{"compound": "gaseous NF2Cl", "system": "name: chlorodifluoroamine", "method": "CCSD(T)//ωB97X-D3(BJ)", "vertical IP [eV]": 12.16}
{"compound": "gaseous GeClBr2", "system": "name: dibromochlorogermyl radical", "method": "r2SCAN-D4//ωB97X-D3(BJ)", "remark": "not checked against measurements", "vertical IP [eV]": 9.23, "adiabatic ionisation potential (AIP) [eV]": 8.32, "electron affinity at the fixed neutral geometry [eV]": 2.85, "EA_ad [eV]": 3.71, "vertical detachment energy of the anion [eV]": 4.20}
{"compound": "gaseous Zn(OtBu)", "system": "name: (tert-butoxo)zinc", "method": "B2GP-PLYP-D3(BJ)//ωB97X-D3(BJ)", "remark": "not checked against measurements", "vertical IP [eV]": 8.08, "electron affinity at the fixed neutral geometry [eV]": 1.43, "EA_ad [eV]": 1.64, "vertical detachment energy of the anion [eV]": 1.89}
{"compound": "gaseous Sn(NHMe)4", "system": "name: tetrakis(methylamido)tin", "method": "PBE0-D3(BJ)//ωB97X-D3(BJ)", "remark": "not checked against measurements", "vertical IP [eV]": 7.71, "adiabatic ionisation potential (AIP) [eV]": 7.37, "EA_ad [eV]": 0.18, "vertical detachment energy of the anion [eV]": 1.44}
{"compound": "gaseous GaCl2(OPh)", "system": "name: dichloro(phenoxo)gallium", "method": "PBE0-D3(BJ)//ωB97X-D3(BJ)", "remark": "not checked against measurements", "vertical IP [eV]": 8.60, "adiabatic ionisation potential (AIP) [eV]": 8.11, "electron affinity at the fixed neutral geometry [eV]": 0.44, "EA_ad [eV]": 1.93, "vertical detachment energy of the anion [eV]": 3.46}
{"compound": "gaseous PMe2", "system": "name: dimethylphosphorus", "method": "CCSD(T)//ωB97X-D3(BJ)", "remark": "not checked against measurements", "vertical IP [eV]": 8.14, "adiabatic ionisation potential (AIP) [eV]": 7.95, "electron affinity at the fixed neutral geometry [eV]": 0.53, "EA_ad [eV]": 0.63, "vertical detachment energy of the anion [eV]": 0.64}
{"compound": "gaseous Nb(OEt)3", "system": "name: triethoxoniobium", "method": "B2GP-PLYP-D3(BJ)//ωB97X-D3(BJ)", "remark": "not checked against measurements", "vertical IP [eV]": 5.52, "adiabatic ionisation potential (AIP) [eV]": 5.43}
{"compound": "gaseous NF3", "system": "name: nitrogen trifluoride", "method": "B2GP-PLYP-D3(BJ)//ωB97X-D3(BJ)", "vertical IP [eV]": 13.59}